rhombohedral Mg3TaRh4 [R-3m] / r2SCAN / wavelength (dip in reflectance) 390 nm / reflectance (dip in reflectance) 46 %
tetragonal Sc5Pd4Al [P4/mmm] / r2SCAN / elastic constant (C11) 156 GPa / elastic constant (C12) 85.1 GPa / elastic constant (C13) 88.8 GPa / elastic constant (C33) 146 GPa / elastic constant (C44) 49.0 GPa / elastic constant (C66) 54.2 GPa
Hf3Mo2Pt [P-3m1] / r2SCAN / absorption of a small sphere in water (400 to 700 nm) 14 μm²/μm³ / absorption of a small sphere in water (700 to 1350 nm) 4.4 μm²/μm³
cubic MgRhCuAg [F-43m] / r2SCAN / shear modulus 45.7 GPa / Young's modulus 123 GPa / Poisson ratio 0.34 / density 8.54 g/cm³ / hydrostatic bulk modulus 130 GPa / universal anisotropy index 3.1
rhombohedral Rb4CeY3Te8 [R-3m] / r2SCAN+rVV10 / field gradient Vzz (Y) 0.54 ×10²¹ V/m² / field gradient's asymmetry (Y) 0.68
BaLaPd2P2 [P-3m1] / r2SCAN (remark: metallic, and in good metals electrons carry most of the heat) / electronic thermal conductivity by Wiedemann Franz at 300 K 30 W/(m K) / bulk over shear modulus 2.22 / longitudinal sound speed 4.57 km/s / transverse sound speed 2.42 km/s / mean sound speed 2.71 km/s / Debye temperature 285 K / minimum lattice thermal conductivity 0.65 W/(m K)
monoclinic Lu2GeO5 [P2_1/c] / r2SCAN / bulk modulus 134 GPa
Cu2FeInSe4 [I-42m] / r2SCAN / bulk over shear modulus 2.99 / longitudinal sound speed 4.15 km/s / transverse sound speed 2.00 km/s / mean sound speed 2.24 km/s / Debye temperature 235 K / minimum lattice thermal conductivity 0.56 W/(m K)
triclinic K4(H3PO4)(HSO4)2(SO4) [P1] / r2SCAN / elastic constant (C44) 22.4 GPa / elastic constant (C55) 11.9 GPa / elastic constant (C66) 8.5 GPa / elastic constant (C14) 2.6 GPa / elastic constant (C15) -3.3 GPa / elastic constant (C16) -0.3 GPa
orthorhombic dicobalt nitride [Cmmm] / r2SCAN / absorption of a small sphere in water (400 to 700 nm) 13 μm²/μm³ / absorption of a small sphere in water (700 to 1350 nm) 3.2 μm²/μm³
trigonal ZrPt3Zn2 [P-3m1] / r2SCAN / mean Bader basin volume (Zr) 12.3 Å³ / mean Bader basin volume (Pt) 20.4 Å³ / mean Bader basin volume (Zn) 10.9 Å³
Y3RhTe [P21/m] / r2SCAN+rVV10 / plasma frequency 2.25 eV / rms Fermi velocity 2.94 ×10⁵ m/s / resistivity times mean free path 31.0 ×10⁻¹⁶ Ω m² / lowest plasma frequency 1.86 eV / highest plasma frequency 2.64 eV / resistivity times mean free path along best axis 23.9 ×10⁻¹⁶ Ω m²
tetragonal TiVSi2As2 [P4mm] / r2SCAN / field gradient Vzz (Ti) -1.01 ×10²¹ V/m² / field gradient's asymmetry (Ti) 0.00 / quadrupole coupling size (Ti) 6.01 MHz / highest NQR line (Ti) 1.29 MHz / field gradient Vzz (V) -3.62 ×10²¹ V/m² / field gradient's asymmetry (V) 0.00
tetragonal NaPm(SeO4)2 [I-4m2] / r2SCAN / field gradient Vzz (Na) 0.052 ×10²¹ V/m² / field gradient's asymmetry (Na) 0.00 / quadrupole coupling size (Na) 0.130 MHz / highest NQR line (Na) 0.065 MHz
orthorhombic TaO2I [Cmcm] / r2SCAN+rVV10 / hole mass (along a) 0.42 m_e / hole mass (along c) 1.4 m_e / hole mass (along b) 2.2 m_e
CuMgF6 [R-3] / r2SCAN / theoretical band gap 0.5 eV
tetragonal La2RhPt3Sn4 [P-4m2] / r2SCAN / interband ε2 (3 eV) 9.4 / interband ε2 (5 eV) 7.5
SrAg2AsS4 [I222] / r2SCAN / mean Bader basin volume (Ag) 21.0 Å³ / mean Bader basin volume (Sr) 19.8 Å³ / mean Bader basin volume (As) 16.4 Å³ / mean Bader basin volume (S) 26.8 Å³
orthorhombic CaPd5P2 [Immm] / r2SCAN / unscreened plasma energy of free electrons 3.29 eV / least unscreened plasma energy over polarisations 2.91 eV / lowest plasmon 15.39 eV / plasmonic quality −ε1/ε2 at 633 nm 0.08 / sunlight absorbed by an opaque piece 44 % / daylight through a 10 nm film 34 %
Ti6FeGe2 [P-62m] / r2SCAN / log moment slope with log volume 5.30 / hydrostatic bulk modulus 139 GPa
ZnPtTeO6 [P-31c] / HSE06 / theoretical band gap 3.3 eV
triclinic K6NiSi2O8 [P-1] / r2SCAN+U / mean Bader basin volume (K) 19.7 Å³ / mean Bader basin volume (Ni) 13.9 Å³ / mean Bader basin volume (Si) 2.9 Å³ / mean Bader basin volume (O) 17.9 Å³
Ti6IrN4 [Cmcm] / r2SCAN / states at the Fermi level per eV per atom of its element (Ti 3d) 0.74 / states at the Fermi level per eV per atom of its element (Ir 5d) 0.37 / states at the Fermi level per eV per atom of its element (N 2p) 0.086
Mg14CrVO16 [Pmmm] / r2SCAN+U / mean Bader charge (Mg) 1.74 e / mean Bader charge (Cr) 1.43 e / mean Bader charge (V) 1.45 e / mean Bader charge (O) -1.71 e
K2FeIrO6 [Fm-3m] / r2SCAN+U / theoretical band gap 0.0 eV
monoclinic Ba3Ag2Te4 [C2/m] / r2SCAN+rVV10 / distance to the next valence band 0.00 eV
monoclinic Tl4CeSe4 [C2/m] / r2SCAN+rVV10 / formation energy -0.9 eV/atom
ScMg2Hf [P4mm] / r2SCAN / mean Bader charge (Sc) 1.09 e / mean Bader charge (Mg) 0.25 e / mean Bader charge (Hf) -1.59 e
orthorhombic RhPdPt14 [Amm2] / r2SCAN / mean Bader charge (Rh) 0.30 e / mean Bader charge (Pd) 0.15 e / mean Bader charge (Pt) -0.03 e
triclinic C18H12F4MnN2O6 [P-1] / r2SCAN+rVV10 / electron mass within layers 3.5 m_e / electron density of states mass 3.6 m_e / effective density of conduction states at 300 K 1.7e+20 per cm³ / distance to the next conduction band of its spin 1.10 eV / distance to the conduction bottom of the other spin 0.02 eV / hole mass 29 m_e
tetragonal BiSnMoO6 [P4_2nm] / r2SCAN+U / elastic constant (C11) 223 GPa / elastic constant (C12) 160 GPa / elastic constant (C13) 121 GPa / elastic constant (C33) 313 GPa / elastic constant (C44) 57.1 GPa / elastic constant (C66) 162 GPa
rhombohedral Ba2AlIr3O12 [R-3m] / r2SCAN / magnetic moment 0.0 μB/atom